Task: estimate the PBEsol result for GdAg2 [I4/mmm].
Answer: electronic density of states near the Fermi level (within about 0.4 eV) 1.125 states/eV per atom, spin polarization P close to the Fermi level -59.17 % and maximum spin magnetic moment on a single atom 7.017 μB

Q: What does LDA give for Br substituting for Te in Zr6VTe2 [P-62m] (16.7% Br)?
A: The electronic density of states near the Fermi level (within about 0.4 eV) is 0.876 states/eV per atom.

Task: estimate the HSEsol result for a neutral Cr-on-Nb antisite in Nb2Cr3Si [P63/mmc] (36-atom cell).
Answer: electronic density of states near the Fermi level (within about 0.4 eV) 0.355 states/eV per atom

Task: estimate the HISS+SOC result for a Sc-for-Nb substitution in Nb2Mo2C3 [C2/m] (1 in 8).
Answer: electronic density of states near the Fermi level (within about 0.4 eV) 0.289 states/eV per atom

Task: estimate the HSE06 result for a Co-for-Pt substitution (next to 6 Zn) in La2Pt5Zn5 [Pmmm] (1 in 10).
Answer: electronic density of states near the Fermi level (within about 0.4 eV) 0.379 states/eV per atom

Task: estimate the r2SCAN result for a Sb-for-Sn substitution in Ti2ZnSn [P4/mmm] (1 in 8).
Answer: electronic density of states near the Fermi level (within about 0.4 eV) 0.694 states/eV per atom

Q: What does HSE06+D3(BJ) give for an Ir-for-Ta substitution in Ta2PdS6 [C2/m] (1 in 6) (remark: doubtful: the average over energy may be far from the value at the Fermi level itself, and can even change the other way)?
A: The electronic density of states near the Fermi level (within about 0.4 eV) is 0.036 states/eV per atom.

Q: What does PBEsol give for the neutral B interstitial in Y8GeAs4S3 [R-3m] (32-atom cell)?
A: The electronic density of states near the Fermi level (within about 0.4 eV) is 0.258 states/eV per atom.

Q: What does PBEsol give for ZrCo4Au [F-43m]?
A: The electronic density of states near the Fermi level (within about 0.4 eV) is 1.263 states/eV per atom, the spin polarization P close to the Fermi level is -64.51 % and the maximum spin magnetic moment on a single atom is 1.338 μB.

Task: estimate the HSE06 result for a C-for-B substitution in W2FeB2 [P4/mbm] (1 in 12).
Answer: electronic density of states near the Fermi level (within about 0.4 eV) 0.338 states/eV per atom, spin polarization P close to the Fermi level 14.38 %, total spin moment per cell 16.5 μB and maximum spin magnetic moment on a single atom 2.646 μB

Q: What does r2SCAN give for a neutral Ni monovacancy (next to 2 Au and 6 Sn) in InAuNiSn [P3m1] (36-atom cell)?
A: The electronic density of states near the Fermi level (within about 0.4 eV) is 0.465 states/eV per atom.

Task: estimate the BEEF-vdW result for a neutral Sc-on-In antisite (site 2 of 2) in Sc12TiIn3 [P4/mmm] (32-atom cell).
Answer: electronic density of states near the Fermi level (within about 0.4 eV) 1.499 states/eV per atom

Q: What does HSE06 give for the neutral H interstitial in Mg4Pt2Ag [R-3m] (28-atom cell)?
A: The electronic density of states near the Fermi level (within about 0.4 eV) is 0.285 states/eV per atom.

Q: What does HSE06 give for Sc4InC2S [P-6m2]?
A: The electronic density of states near the Fermi level (within about 0.4 eV) is 0.161 states/eV per atom.

Q: What does SCAN+rVV10 give for Sr substituting for La in LaPt2Ag3 [P6/mmm] (1 in 6)?
A: The electronic density of states near the Fermi level (within about 0.4 eV) is 0.308 states/eV per atom.

Task: estimate the r2SCAN result for Zr3Fe [Cmcm].
Answer: electronic density of states near the Fermi level (within about 0.4 eV) 1.178 states/eV per atom

Task: estimate the MGGAC result for a Bi-for-Cu substitution in L11 PtCu [R-3m] (1 in 16).
Answer: electronic density of states near the Fermi level (within about 0.4 eV) 0.465 states/eV per atom

Q: What does WC give for Ir10CoAu [C2/m]?
A: The electronic density of states near the Fermi level (within about 0.4 eV) is 1.222 states/eV per atom.

Task: estimate the r2SCAN-L result for Ti2Se3 [R-3].
Answer: electronic density of states near the Fermi level (within about 0.4 eV) 0.719 states/eV per atom

Q: What does mBEEF give for Rh2AsSb [P21/c]?
A: The electronic density of states near the Fermi level (within about 0.4 eV) is 0.450 states/eV per atom.

Task: estimate the r2SCAN result for UAsTe [P4/nmm].
Answer: electronic density of states near the Fermi level (within about 0.4 eV) 1.012 states/eV per atom, spin polarization P close to the Fermi level 82.19 % and maximum spin magnetic moment on a single atom 2.423 μB
Experimentally, UAsTe (I4/mmm) has an ordered moment of 1.29 μB (for U, neutron diffraction).

Q: What does vdW-DF give for PtPd3P [C2/m]?
A: The electronic density of states near the Fermi level (within about 0.4 eV) is 0.472 states/eV per atom.

Q: What does MS0 give for Mg6RhPt [C2/m]?
A: The electronic density of states near the Fermi level (within about 0.4 eV) is 0.328 states/eV per atom.

Q: What does r2SCAN give for a Ga-for-Sn substitution in L21 MnCo2Sn (25% Ga)?
A: The electronic density of states near the Fermi level (within about 0.4 eV) is 0.646 states/eV per atom, the spin polarization P close to the Fermi level is -4.86 %, the total spin moment per cell is 20.22 μB and the maximum spin magnetic moment on a single atom is 3.561 μB.